Compound  Case  Theory  Remark  Log10 of the forward rate constant in s⁻¹ (200 °C)  Log10 of the forward rate constant in s⁻¹ (300 °C)  Log10 of the forward rate constant in s⁻¹ (400 °C)
Ir(acac)(CO)$_2$* → Ir(acac)(CO)* + CO* step on Ir(211) with 7.7 NH per 100 Å² preadsorbed  1.82 nm² cell, acac: acetylacetonate  harmonic transition-state theory on rev-vdW-DF2  this method missed its lab check on clean surfaces' barriers; it may split as it lands; the barrier may be far too high, as the path may not begin at the reactant's lowest pose; the surface itself rearranges; the layer rearranges into a higher form than its reference, and a lower one may exist; may be too fast, as any rise to the separated fragments isn't counted  5.3  6.6  7.5